BaSrAuGa [Amm2, #38] | r2SCAN | L* 73 | color coordinate a* 2 | CIELAB b* 6 | CIELAB chroma C* 6